Calculated properties

## tetragonal (P42/nmc) Hf0.5Zr0.5O2 with N on 9.38% of the anion sites and compensating vacancies on 4.69% of the O sites, stress-free, one quasi-random Hf16Zr16O55N6 cell
hybrid DFT (HSE06) results
remark: not checked against measurements
calculated energy gap (counting any defect levels): 4.91 eV

## antipolar Pbca phase of ZrO2 with 6.25% Ti substitution on the cation sublattice, clamped to the polar phase's (111) plane at +3% biaxial strain, in its own lowest orientation, one quasi-random Zr30Ti2O64 cell
HSE06 on r²SCAN+rVV10 geometries results
remark: not checked against measurements
calculated energy gap (counting any defect levels): 4.47 eV

## defective TiO2 (structure type α-PbO2) with 1 O missing and 2 Ti substituted by Nd in 8 f.u., lowest arrangement found, stress-free, space group P1
HSE06 on r²SCAN+rVV10 geometries results
remark: not checked against measurements; the α-PbO2-type cell is probably only metastable; the α-PbO2-type cell is partly reconstructed; the α-PbO2-type cell's phonons weren't tested; 4f levels left out
calculated energy gap: 4.57 eV

## polar Pca2₁ orthorhombic ZrO2, (111) film at +1% biaxial strain, uniform polarization reversal through the tetragonal structure
HSE06 on r²SCAN+rVV10 geometries results
calculated energy gap (at the transition state): 5.78 eV

## antiparallel bilayer of WS2 in AbA BaB stacking, sites lettered from the bottom, anions in capitals
HSE06 on r²SCAN+rVV10 geometries results
remark: not checked against measurements
calculated energy gap: 1.95 eV

## 3-layer stack of BN in Ab Bc Ca stacking, sites lettered from the bottom, anions in capitals
HSE06 on r²SCAN+rVV10 geometries results
remark: not checked against measurements
calculated energy gap: 5.59 eV

## polar orthorhombic HfO2 with Si substituting for 6.25% of the cations, stress-free, one quasi-random Hf30Si2O64 cell
DFT (r2SCAN) results
remark: not checked against measurements
calculated energy gap (counting any defect levels): 4.94 eV

## rutile TiO2, (101) film strained 50% of the way to the lattice of SnO2, space group P1
DFT-PBEsol results
remark: not checked against measurements
calculated energy gap: 1.96 eV

## Hf0.5Zr0.5O2:Y,Ti (antipolar Pbca, Y = 12.5% of cations, Ti = 6.25% of cations, compensating V_O = 3.12% of O sites), stress-free, one quasi-random Hf13Zr13Y4Ti2O62 cell
DFT (r2SCAN) results
remark: not checked against measurements
calculated energy gap (counting any defect levels): 3.16 eV

## (001) SrO/BaO superlattice in the rock-salt structure, 2 and 2 cation planes in turn, stress-free, space group P4/nmm
DFT (LDA) results
remark: not checked against measurements
calculated energy gap: 1.87 eV

## aluminum and vanadium co-doped ZrO2, monoclinic P21/c polymorph, 9.38% and 9.38% of cation sites respectively, stress-free, one quasi-random Zr26Al3V3O64 cell
hybrid DFT (HSE06) results
remark: not checked against measurements
calculated energy gap (counting any defect levels): 3.76 eV

## t-phase ZrO2 (P42/nmc) with 12.5% Cr (cation-site basis) and 3.12% compensating O vacancies (O-site basis), stress-free, one quasi-random Zr28Cr4O62 cell
hybrid DFT (HSE06) results
remark: not checked against measurements; the tetragonal cell is distorted, and is tetragonal only on average
calculated energy gap (counting any defect levels): 3.56 eV

## polar orthorhombic (Pca21) ZrO2 with Al on 6.25% of the cation sites, Ge on 3.12% of the cation sites and compensating vacancies on 1.56% of the O sites, stress-free, one quasi-random Zr29Al2GeO63 cell
HSE06 on r²SCAN+rVV10 geometries results
remark: not checked against measurements; the polar phase is strongly distorted
calculated energy gap (counting any defect levels): 5.19 eV

## polar orthorhombic (Pca21) Hf0.5Zr0.5O2 with Ge on 6.25% of the cation sites, clamped to the polar phase's (111) plane at +1% biaxial strain, in its own lowest orientation, one quasi-random Hf15Zr15Ge2O64 cell
HSE06 on r²SCAN+rVV10 geometries results
remark: not checked against measurements
calculated energy gap (counting any defect levels): 5.57 eV

## antiparallel-stacked SnS2 bilayer in the AbC AcB configuration, sites lettered from the bottom, anions in capitals
HSE06 on r²SCAN+rVV10 geometries results
remark: not checked against measurements
calculated energy gap: 2.33 eV

## wurtzite-phase AlN in which arsenic occupies 8.33% of the anion positions, stress-free, Al48N44As4 cell
hybrid DFT (HSE06) results
remark: this method missed its lab check
calculated energy gap (counting any defect levels): 4.23 eV